1. Ag (metallic silver) (Fm-3m), niobium–vacancy defect pair (NbAg–VAg), in the lowest form on its migration path: r²SCAN (remark: a rival form or path lies close; the same calculation in PBEsol missed its lab check) isotropic principal value of the elastic dipole (positive if it expands the crystal) -1.9 eV
2. low-cristobalite SiO2(101) (single-silanol coverage: 4.9 nm⁻²), band of the bend of OH bonded to Si (mixed with the Si-O stretch of OH bonded to Si; the lower in wavenumber of 2 such; one mode per cell) at the reacting site before the step Hf-O-H* + AlMe3 → Hf-O-AlMe2* + CH4 (earlier: HfCl4 binds at O-H and loses Cl as HCl, then H2O replaces the grafted group's Cl with OH, releasing HCl (three times)), 1.6 nm² cell: rev-vdW-DF2 (remark: such values missed their lab check in r2SCAN+rVV10) harmonic wavenumber 977 cm-1
3. CHCCHCHCHCC adsorbed on Rh(100): RPBE//rev-vdW-DF2 (remark: the same calculation in rev-vdW-DF2 missed its lab check) formation energy (against CH4(g) and H2(g)) 8.57 eV
4. non-crystalline Ga-Zn oxide of metal composition Ga:Zn = 5:1, O atom (bonded to 2 Ga and 1 Zn; 2.85 Å from the defect) at an O vacancy holding two H (charge 0; as two H on metals; the missing O was bonded to 3 Ga; nearest metals Ga at 1.7 Å, Ga at 1.9 Å, Ga at 2.0 Å, Ga at 3.2 Å and Zn at 3.2 Å): r²SCAN (remark: not checked against measurements; a learned potential made the glass; includes a lasting rearrangement of the glass; with the core hole its sign may differ) initial-state O 1s binding-energy shift (relative to its element's mean in the defect-free film) -0.39 eV, initial-state O 1s binding-energy shift (relative to the same atom without the defect) -0.07 eV
5. amorphous indium gallium zinc oxide with an atomic ratio of In:Ga:Zn = 2:1:3, Ga atom (bonded to 5 O; to 4 O without the defect; 3.65 Å from the defect) at interstitial H (charge -1; as H on metal; nearest metals Zn at 1.6 Å, Zn at 1.7 Å, Ga at 2.5 Å, Zn at 2.5 Å and Ga at 3.0 Å): HSE06 on r2SCAN geometries (remark: such values missed their lab check; a learned potential made the glass; usually not the lowest form at this charge) quadrupole coupling C_Q of ⁷¹Ga 8.2 MHz
6. rock-salt magnesium monoxide, boron–nitrogen defect pair (BMg–NO), charge -2, C4v symmetry: HSE06 at r2SCAN's lattice bond length B-N (at the defect) 1.328 Å
7. Ni(111) slab with an adatom, reaction Ni(tfac)* + Htfac(g) → Ni(tfac)2* + 0.5 H2(g) (tfac = trifluoroacetylacetonate) at the added Ni atom (originally bonded to 3 Ni), 1.30 nm² cell: rev-vdW-DF2//r2SCAN+rVV10 (remark: not checked against measurements; crowded by its periodic images) reaction energy of the ligand's uptake -1.48 eV
8. Al3Sc (scandium trialuminide) (Pm-3m), L12 structure, in uniaxial strain normal to (111), lateral lattice held: r²SCAN volume change (at 18% tensile strain) 18.0 %, volume change (at 21% tensile strain) 21.0 %, volume change (at 24% tensile strain) 24.0 %
9. InAl7N8 (Cm), Re on Al's site, an ordered alloy, on the 4b site with 4 N neighbours at a mean 1.90 Å, with the pure elements as reservoirs: HSE06 (remark: a hybrid suits this metal reservoir poorly; not checked against measurements) formation energy with Fermi level in mid gap 5.95 eV, most stable charge with Fermi level in mid gap 1 e, formation energy with Fermi level at valence band top (charge +4) 0.69 eV, formation energy with Fermi level at valence band top (charge +3) 0.81 eV, formation energy with Fermi level at valence band top (charge +2) 1.47 eV, formation energy with Fermi level at valence band top (charge +1) 3.68 eV
10. hafnon (hafnium(IV) silicate), phosphorus–vacancy defect pair (PSi–VHf), charge 0, spin 1/2, about C1 symmetry, nucleus: O with 1 Si at 1.61 Å and 2 Hf at 2.12 to 2.28 Å, 2.75 Å from the atom with the most spin: r2SCAN on HSE06 geometries (remark: this charge is never the stable one) quadrupole coupling eQVzz/h of ¹⁷O -2.57 MHz, net spin on the atom (in its Voronoi cell) 0.028 electrons
11. amorphous indium gallium zinc oxide with an atomic ratio of In:Ga:Zn = 10:1:1, O atom (bonded to 3 In; 3.33 Å from the defect) at interstitial H (charge -1; as a hydroxyl; nearest metals In at 2.4 Å, In at 2.7 Å, In at 2.8 Å, Ga at 2.9 Å and In at 3.4 Å): r²SCAN (remark: not checked against measurements; a learned potential made the glass; the structure isn't a minimum in HSE06; it may ionize in a larger cell; metals trap two of the electrons, and in HSE06 such forms are almost never as stable as charge +1; includes a lasting rearrangement of the glass; without the cell's charged background, about 0.2 eV higher per unit of positive charge; with the core hole its sign may differ) initial-state O 1s binding-energy shift (relative to its element's mean in the defect-free film) -0.60 eV, initial-state O 1s binding-energy shift (relative to the same atom without the defect) 0.01 eV
12. zinc-blende GaAs (F-43m), C on As's site next to Ga on As's site, charge -1, Cs symmetry, local vibrational mode: the 3rd highest of 3: r²SCAN (remark: the structure may be metastable in r2SCAN; a nearby empty level may soften the modes too much; may depend on the cell's size and k-points) harmonic wavenumber 557 cm-1, harmonic wavenumber (¹³C in place of ¹²C at the defect's C) 537 cm-1
13. added P atom in a-Ru70Ta30, relaxed from the largest voids, mean over sites: PBEsol on r2SCAN geometries (remark: not checked against measurements; a learned potential made the glass) solution energy (against bulk P) -1.81 eV, solution energy at the easiest hop's saddle (against bulk P) -0.65 eV
14. Ge-Si bond oxidation of the SiGe model cluster Ge(OH)3-SiH3 by aqueous peroxyacetic acid/HF, 3 further explicit waters, etchant at 1 mol/L, its parts already together, multistep oxidation: ωB97M-V/SMD//B3LYP-D4 (remark: this method missed its lab check) Gibbs energy of the ninth transition state relative to the separated reactants (Ge-O forms, O-O breaks and 3 H transfers, 25 °C) 33.2 kJ/mol, Gibbs energy of the product complex relative to the separated reactants (25 °C) -453.3 kJ/mol
15. thermal ALD of ruthenium films on Ru(10-15) from the amidinate precursor Ru(Me-amd)2(CO)2 with H2O as the second reactant, doses: 10 Pa for 2 s then 100 Pa for 10 s, with 5 s purges, Me-amd: N,N'-dimethylacetamidinate: a mean-field microkinetic model on RPBE//rev-vdW-DF2 (worse than guessing on published processes) (remark: this model missed its lab check; every site acts as a step edge in the model; the precursor already loosens a ligand as it lands; the model has no sink for the precursor's carbon, so any that stays limits growth; unlimited, CVD-like growth from an endless supply of gas) net Ru growth per cycle (200 °C) 6.2 atoms/nm², net Ru growth per cycle (400 °C) 36 atoms/nm²
16. (CH3)2NNH2* + O* → CH3N(CH2)NH2* + OH* over Mo(110) at an O precoverage of 10.7 per nm², 1.12 nm² cell: harmonic transition-state theory on optB88-vdW//rev-vdW-DF2 (remark: the same calculation in rev-vdW-DF2 missed its lab check on clean surfaces' barriers; the layer rearranges into a higher form than its reference, and a lower one may exist; the layer has a lower arrangement that the search missed; may be too fast, as any rise to the separated fragments isn't counted) log10 of the forward rate constant in s⁻¹ (200 °C, per site at unit coverages) -8.2, log10 of the forward rate constant in s⁻¹ (300 °C, per site at unit coverages) -4.5, log10 of the forward rate constant in s⁻¹ (400 °C, per site at unit coverages) -2.0
17. 3C-gallium monophosphide, oxygen–tellurium defect pair (OP–TeP), charge +1, spin 1/2, about C1 symmetry, nucleus: Ga with 1 O at 1.95 Å, 2 P at 2.34 to 2.37 Å and 1 Te at 2.67 Å, 3.76 Å from the atom with the most spin: PBEsol on HSE06 geometries (remark: this charge is never the stable one; the isotropic part lacks core polarization) isotropic ⁶⁹Ga hyperfine coupling a 174 MHz, axial ⁶⁹Ga hyperfine coupling b (A∥ = a + 2b) 5.75 MHz
18. non-crystalline In-Ga oxide of metal composition In:Ga = 2:1, O atom (bonded to 4 In at 2.13 to 2.26 Å), defect-free, quenched sample 5: r2SCAN with semicore states (remark: such values missed their lab check; a learned potential made the glass) quadrupole coupling C_Q of ¹⁷O 2.04 MHz
19. monoclinic HfO2 (P21/c), Al on Hf's site next to La on Hf's site, charge -1, spin 1/2, about C1 symmetry, nucleus: Al with 6 O at 1.85 to 2.22 Å, part of the defect, 1.87 Å from the atom with the most spin: HSE06 (remark: this charge is never the stable one; the isotropic part lacks core polarization) principal ²⁷Al hyperfine value (smallest in size) -10.5 MHz, principal ²⁷Al hyperfine value (middle in size) -12.7 MHz, principal ²⁷Al hyperfine value (largest in size) -13.3 MHz
20. TS(Ta(CH3)3Cl2 + H → Ta(CH2)(CH3)2Cl2 + H2, gas-phase abstraction), doublet path: ωB97X-D3(BJ) C-H distance (breaking bond) 1.33 Å, C-H Mayer bond order (breaking bond) 0.50, H-H distance (forming bond) 0.97 Å, H-H Mayer bond order (forming bond) 0.46
21. gaseous RuH2(PF3)3, name: dihydridotris(trifluorophosphine)ruthenium: binary-encounter-Bethe (BEB) theory on G0W0 levels//ωB97X-D3(BJ) (remark: not checked against measurements) total electron-impact ionization cross section at 70 eV 23.2 Å², total electron-impact ionization cross section at 100 eV 24.2 Å², total electron-impact ionization cross section at 200 eV 21.4 Å², total electron-impact ionization cross section at 500 eV 13.8 Å², total electron-impact ionization cross section at 1000 eV 8.66 Å²
22. 3C-carborundum, zinc at the silicon position (ZnSi), net spin 1 μB at charge -1 and 0 μB at charge -2: DD-r2SCAN (remark: such values missed their lab check) emission width at 0 K (electron capture at charge -1) 0.40 eV, emission width at 0 K (hole capture at charge -2) 0.34 eV
23. non-crystalline La2O3 layer over a non-crystalline HfO2 underlayer, O atom (bonded to 4 La at 2.35 to 2.54 Å; 2.4 Å from the defect's centre; 3.1 Å into the amorphous La2O3 from the interface) at an O vacancy (charge +2; 3.5 Å into the amorphous La2O3 from the interface) in a stack: PBEsol ΔSCF on HSE06 geometries (remark: atoms' shifts narrowly missed their lab check; one small model of the interface; includes a wider rearrangement of the stack) core-level O 1s binding-energy shift (relative to the mean line inside the amorphous La2O3 without the defect) 0.26 eV, initial-state part of the O 1s shift (relative to the mean line inside the amorphous La2O3 without the defect) 0.30 eV, final-state (screening) part of the O 1s shift (relative to the mean line inside the amorphous La2O3 without the defect) -0.04 eV
24. alpha-aluminium oxide, technetium at the aluminum position (TcAl), charge -1, spin 1/2, about C3 symmetry, nucleus: O with 3 Al at 1.81 to 1.98 Å and 1 Tc at 2.10 Å, 2.1 Å from the atom with the most spin, mean of 3 alike: HSE06 isotropic ¹⁷O hyperfine coupling a -0.39 MHz, axial ¹⁷O hyperfine coupling b (A∥ = a + 2b) -3.30 MHz, quadrupole coupling eQVzz/h of ¹⁷O 2.46 MHz, field-gradient asymmetry η 0.35, net spin on the atom (in its Voronoi cell) 0.023 electrons, net p spin on the atom (in its PAW sphere) 0.008 electrons
25. [Zr(C2H3O2)(OH)2(H2O)5]+ in water, dodecahedral, singlet, ligand bound by 1 carboxyl O; ligand, in any protonation state: acetate: ωB97M-V/SMD//B3LYP-D4 with no outer waters intrinsic atomic orbital charge on Zr 1.74 e, intrinsic atomic orbital charge on the acetate ligand -0.57 e, mean intrinsic atomic orbital charge per water ligand 0.15 e, mean intrinsic atomic orbital charge per hydroxide ligand -0.47 e, intrinsic atomic orbital charge on the most positive H 0.438 e
26. reaction Ni(CH2CHCH2)(Cp)* → Ni(Cp)* + CH2CHCH2* on Ni/Si-terminated NiSi(111) precovered with 3.5 CH3 per nm², 1.16 nm² cell: r2SCAN+rVV10//rev-vdW-DF2 (remark: the same calculation in rev-vdW-DF2 missed its lab check on clean surfaces' barriers; the layer rearranges into a higher form than its reference, and a lower one may exist; DFT didn't follow the whole path) activation barrier from the adsorbed reactant 0.55 eV, energy of the transition state relative to the gas-phase reactant -0.77 eV
27. CoFe (equiatomic cobalt-iron) (Pm-3m), in tension along [110], other stresses relaxed: RPBE (remark: past the first instability in PBEsol) true tensile stress (at 30% tensile strain) 32.3 GPa, true tensile stress (at 32.5% tensile strain) 32.0 GPa, true tensile stress (at 35% tensile strain) 31.6 GPa
28. Zn2SnO4 (P4122):Cl_O 3.12%, 1.5×10²¹ cm⁻³, periodic array of neutral dopants, site beside 3 Zn and 1 Sn, at the undoped r2SCAN lattice, site symmetry 1, no spin-orbit coupling: TASK on r2SCAN geometries (remark: not checked against measurements) shift of the valence band edge on doping (aligned at the host's cores) -0.063 eV, spectral weight kept by the valence band edge 94 %, share of the valence band edge on Cl 0.5 %, shift of the conduction band edge on doping (aligned at the host's cores) -0.070 eV, spectral weight kept by the conduction band edge 98 %, share of the conduction band edge on Cl 1.6 %
29. β-Si3N4 (P63/m), C on Si's site next to Hf on Si's site, charge -3, spin 1/2, about C1 symmetry, nucleus: Hf with 5 N at 2.03 to 2.32 Å, part of the defect, 3.17 Å from the atom with the most spin: r2SCAN on HSE06 geometries net spin on the atom (in its Voronoi cell) 0.068 electrons
30. the gas-phase dissociative electron attachment e⁻ + V(OH)(OEt)3 → V(OH)(OEt)2 + OEt⁻: r2SCAN-D4//ωB97X-D3(BJ) (remark: not checked against measurements) thermochemical threshold energy at 0 K 2.17 eV
31. atomic H adsorbed on Si-terminated C54-TiSi2(111) precovered with 13.9 H per nm², 1.36 nm² cell: rev-vdW-DF2 (remark: this method missed its lab check on clean surfaces; the surface itself rearranges; may include a further rebuilding of the surface) formation energy (against H2(g)) -0.18 eV, change in adsorption energy from the clean surface (positive if weaker) 0.08 eV
32. uncovered (111) face of copper, surface Cu atom (bonded to 9 Cu, and to Ti of the adsorbate; 0.1 Å above the adsorbate-free surface's top heavy atom) beside intact adsorbed Ti(NMe2)4, coverage 0.67 per nm²: r2SCAN+rVV10 shortest bond length Cu-Cu 2.47 Å, longest bond length Cu-Cu 2.58 Å, bond length Cu-Ti (to the adsorbate) 3.09 Å